Compound, Symmetry, Method, Result, measured
MnP-type IrSi, Pnma, DFT (PBE), theoretical density 12.71 g/cc; decomposition energy (negative if stable) -33 meV per atom; cohesive energy per atom 6.63 eV per atom; total DOS at the Fermi energy 0.40 per eV per atom, density = 13.1 g/cm³
intermetallic HfTiMo, "P4122, No. 91", DFT (PBE), theoretical density 9.70 g/cc; decomposition energy (negative if stable) 27 meV per atom; cohesive energy per atom 6.06 eV per atom; total DOS at the Fermi energy 1.83 per eV per atom, -
TiW5C6, R-3m, DFT (r2SCAN), theoretical density 13.93 g/cc; cohesive energy per atom 7.79 eV per atom; total DOS at the Fermi energy 0.17 per eV per atom, -
iron technetium fluoride FeTcF7, "P-1, No. 2", r2SCAN+U, theoretical density 4.28 g/cc, -
intermetallic Rb2K2AuBi, "P-6m2, No. 187", r2SCAN+rVV10, theoretical density 4.69 g/cc; decomposition energy (negative if stable) 57 meV per atom; cohesive energy per atom 2.02 eV per atom, -
titanium vanadium carbide TiVC2, "P63/mmc, No. 194", DFT (r2SCAN), theoretical density 5.37 g/cc; decomposition energy (negative if stable) 85 meV per atom; cohesive energy per atom 6.85 eV per atom; total DOS at the Fermi energy 0.48 per eV per atom, -
potassium palladium fluoride KPd4F4, "Cmmm, No. 65", DFT (r2SCAN), theoretical density 6.66 g/cc; decomposition energy (negative if stable) 281 meV per atom; cohesive energy per atom 3.44 eV per atom; total DOS at the Fermi energy 0.82 per eV per atom, -
cerium rhodium arsenide CeRhAs, "Pnma, No. 62", DFT (PBE), theoretical density 8.68 g/cc; decomposition energy (negative if stable) -91 meV per atom; cohesive energy per atom 5.49 eV per atom; total DOS at the Fermi energy 0.31 per eV per atom, -
chromium rhenium boride Cr3ReB2, "Fdd2, No. 43", DFT (r2SCAN), theoretical density 10.10 g/cc; decomposition energy (negative if stable) 23 meV per atom; cohesive energy per atom 5.33 eV per atom; total DOS at the Fermi energy 0.75 per eV per atom, -
lithium bismuth osmium oxide LiBi2OsO6, "P21/c, No. 14", DFT (r2SCAN), theoretical density 9.51 g/cc; decomposition energy (negative if stable) 15 meV per atom; cohesive energy per atom 4.52 eV per atom, -
calcium iron oxide CaFeO3, "R-3c, No. 167", DFT (r2SCAN), theoretical density 4.54 g/cc; decomposition energy (negative if stable) 7 meV per atom; cohesive energy per atom 5.32 eV per atom; total DOS at the Fermi energy 0.18 per eV per atom, -
CsHgI3, P4/mbm, r2SCAN+rVV10, theoretical density 5.45 g/cc; decomposition energy (negative if stable) 35 meV per atom; cohesive energy per atom 2.08 eV per atom, -
zinc molybdenum nitride ZnMoN2, "P-6m2, No. 187", DFT (r2SCAN), theoretical density 7.44 g/cc; decomposition energy (negative if stable) 76 meV per atom; cohesive energy per atom 4.53 eV per atom; total DOS at the Fermi energy 0.13 per eV per atom, -
TaNiB, Cmcm, DFT (PBE), theoretical density 12.38 g/cc; decomposition energy (negative if stable) -12 meV per atom; cohesive energy per atom 7.01 eV per atom; total DOS at the Fermi energy 0.37 per eV per atom, -
lithium zirconium ruthenium antimonide LiZrRuSb, "F-43m, No. 216", DFT (PBE), theoretical density 7.95 g/cc; decomposition energy (negative if stable) -10 meV per atom; cohesive energy per atom 4.93 eV per atom, -
Ni2In-type BaF2, -, DFT (PBE), theoretical density 5.49 g/cc; decomposition energy (negative if stable) 137 meV per atom; cohesive energy per atom 5.16 eV per atom, "BaF2 (CaF2 type, Fm-3m): density = 4.893 g/cm³; BaF2 (Fm-3m): cohesive energy = 5.31 eV per atom (heats of formation)"